Simulation summary

monoclinic indium telluride In$_5$Te$_6$ (C2/m), biaxial ε$_∥$ = -4.5%, (010) plane | DFT-LDA | electronic density of states near the Fermi level (within about 0.4 eV): 0.300 states/eV per atom
beta-Mn-type Mo$_3$Al$_2$C, biaxial ε$_∥$ = +3%, (110) plane | GGA-PBEsol | electronic density of states near the Fermi level (within about 0.4 eV): 0.647 states/eV per atom | strain energy: 24.80 meV per atom | mean in-plane stress (negative in compression): 10.06 GPa